DFT results

r²SCAN+rVV10 gives the point defect Crᵢ in rhombohedral bismuth selenide (remark: a lower state may be missing) a number of singly occupied orbitals in the +3 charge state of 3, a number of singly occupied orbitals in the +2 charge state of 4, a number of singly occupied orbitals in the +1 charge state of 5, a local magnetic moment on the Cr atom in charge state +3, within its PAW sphere of 2.89 μB, a local magnetic moment on the Cr atom in charge state +2, within its PAW sphere of 3.31 μB and a local magnetic moment on the Cr atom in charge state +1, within its PAW sphere of 3.59 μB.
r²SCAN gives the point defect Li_Ce in ceria (CeO₂) in Fm-3m, cubic (remark: the spin is unsure) a number of singly occupied orbitals in the +1 charge state of 2, a number of singly occupied orbitals in the 0 charge state of 1, a number of singly occupied orbitals in the -3 charge state of 0.0, a local magnetic moment on the Li atom in charge state +1, within its PAW sphere of 0.00 μB and a local magnetic moment on the Li atom in charge state 0, within its PAW sphere of 0.00 μB.
r²SCAN gives the point defect Niᵢ in luzonite Ga₀.₇₅Al₀.₂₅As (chemically ordered alloy) (remark: a lower state may be missing) a number of singly occupied orbitals in the +1 charge state of 1, a number of singly occupied orbitals in the 0 charge state of 0.0 and a local magnetic moment on the Ni atom in charge state +1, within its PAW sphere of 0.59 μB.
r²SCAN predicts that the point defect Ge_Se in cubic zinc selenide (remark: the spin is unsure) has a number of singly occupied orbitals in the +4 charge state of 0.0.
r²SCAN gives interstitial Fe in wurtzite BeO in P63mc (remark: a lower state may be missing) a number of singly occupied orbitals in the +4 charge state of 2, a number of singly occupied orbitals in the +1 charge state of 3, a number of singly occupied orbitals in the 0 charge state of 2, a number of singly occupied orbitals in the -2 charge state of 0.0, a number of singly occupied orbitals in the -4 charge state of 0.0 and a local magnetic moment on the Fe atom in charge state +4, within its PAW sphere of 1.72 μB.
r²SCAN predicts that the point defect Asᵢ in 4H-silicon carbide (remark: the spin is unsure; a lower state may be missing; the guest may have taken a host atom's site) has a number of singly occupied orbitals in the +1 charge state of 2.
r²SCAN gives the point defect Se_O in zircon-type hafnium silicate a number of singly occupied orbitals in the +6 charge state of 0.0, a number of singly occupied orbitals in the +5 charge state of 1, a number of singly occupied orbitals in the +4 charge state of 0.0, a number of singly occupied orbitals in the +1 charge state of 1, a number of singly occupied orbitals in the 0 charge state of 0.0 and a number of singly occupied orbitals in the -2 charge state of 0.0.
r²SCAN predicts that Nb on Pb's site in Pb2ZrTiO6 in R3m (on the 3a site with 9 O neighbours at a mean 2.77 Å) (remark: a lower state may be missing; the spin is unsure) has a number of singly occupied orbitals in the +3 charge state of 0.0, a number of singly occupied orbitals in the +2 charge state of 1, a number of singly occupied orbitals in the +1 charge state of 2, a number of singly occupied orbitals in the 0 charge state of 1, a local magnetic moment on the Nb atom in charge state +2, within its PAW sphere of 0.71 μB and a local magnetic moment on the Nb atom in charge state +1, within its PAW sphere of 1.15 μB.